We ran rev-vdW-DF2 on B2CoNi (Pmc21, no. 26) (remark: doubtful: it includes the strain energy of another functional's geometry) and found that its mixing energy relative to CoB and NiB in the Pnma structure is 11.24 meV per atom.